Simulation summary

Compound; Symmetry; Theory; Result
intermetallic Sr2NiZn6; No. 164; r2SCAN meta-GGA; "interband ε2 (0.5 eV) 106; interband ε2 (0.75 eV) 61; interband ε2 (1 eV) 41; interband ε2 (1.25 eV) 30; interband ε2 (1.5 eV) 24; interband ε2 (2 eV) 15"
intermetallic NiRh5Pt4; No. 123; r2SCAN meta-GGA; "interband ε2 (3 eV) 13; interband ε2 (5 eV) 4.2"